Formula; Symmetry; Method; Remark; E_f [eV/atom]
AgBaGeSr; R3m, no. 160; r2SCAN+SOC; -; -0.43
HfZr3CN3; Pmm2; DFT (r2SCAN); -; -1.76
K2CdFCl3; Immm; DFT (PBEsol); -; -1.86
Al₄As₂InSb₃; Cm, no. 8; r2SCAN+rVV10; doubtful: it includes the strain energy of another functional's geometry; -0.33